crystal, symmetry, case, theory, remark, highest zone-center phonon [cm-1]
Pt₅AlGa, No. 123, -, DFT-PBEsol, without LO-TO splitting, 251
Ta3W4Ru, Pmm2, -, DFT-PBEsol, without LO-TO splitting, 249
SrAlInSnO₆, No. 146, -, DFT-r2SCAN, without LO-TO splitting, 687
Ga₂AlN₂P, No. 44, biaxially strained by +1% in the (100) plane, DFT-r2SCAN, without LO-TO splitting, 641
Cd2HgBeS4, Pmm2, -, PET-OMat-S (machine-learned potential), without LO-TO splitting, 504
EuAuGe, P-6m2, -, DFT-HSE06, "doubtful: differences from other cells or methods may come from unequal k-meshes, smearings or other settings; without LO-TO splitting", 163
Ca₃ZnO₄, No. 139, -, MACE-MPA-0 (machine-learned potential), without LO-TO splitting, 428
ordered Cd₀.₅Mg₀.₅Se₀.₂₅Te₀.₇₅, No. 156, shear strain of +3% between the [1-100] and [11-20] directions, DFT-PBEsol, without LO-TO splitting, 269